Simulation summary

PBEsol ΔSCF on r²SCAN+rVV10 geometries predicts that a surface Zr atom (bonded to 6 O, and to Cl of the adsorbate; 1.2 Å below the adsorbate-free surface's top heavy atom) beside intact adsorbed TaCl5 on hydroxylated monoclinic ZrO2(-111), with 4.5 bridging OH per nm² (coverage 0.75 per nm²) (remark: its lab check passed, but had no case like this; a bond of the surface opens; less sure for a transition metal in a compound) has a core-level Zr 3d5/2 binding-energy shift (relative to the substrate's own line) of 0.43 eV.